Formula	Case	Theory	Remark	Result
amorphous SiO₂ with a surface OH concentration of 4.1 per nm²	reaction O-H* + O-POCl2* → (O)2POCl* + HCl (later ligand exchange; following O-H* + POCl3 → O-POCl2* + HCl; the grafted P is bonded to one O of the surface), surface supercell of 1.45 nm²	RPBE//r2SCAN+rVV10	r2SCAN+rVV10 missed its lab check on barriers; one patch of a glass that a learned potential made	barrier height 2.04 eV; activation energy of the reverse reaction starting from the adsorbed products 1.94 eV
hydrogen-passivated (2×1) reconstruction of the germanium (001) surface, outside the reaction site	reaction AsH2* + H* → AsH* + H2(g) (elimination from an adsorbed fragment; the group's H leaves with the other site's H) at the two atoms of one dimer (Ge-AsH2 and Ge-H), surface supercell of 2.56 nm²	HSE06-D3(BJ)//r2SCAN+rVV10	not checked against measurements	barrier height 1.80 eV; overall energy barrier including desorption (largest rise from any state to a later one) 1.80 eV
dimerized silicon (100)-(2×1) with one Si–H bond per dimer atom	reaction Si-H* + ZrI4 → Si-ZrI3* + HI (ligand exchange on a hydrogen-ended surface), simulation cell of area 1.18 nm²	RPBE//r2SCAN+rVV10	not checked against measurements	forward barrier from the adsorbed state 2.12 eV; ΔETS (vs. separated reactants) 2.47 eV; Ea,rev (from adsorbed products) 0.09 eV; overall energy barrier including desorption (largest rise from any state to a subsequent one) 2.47 eV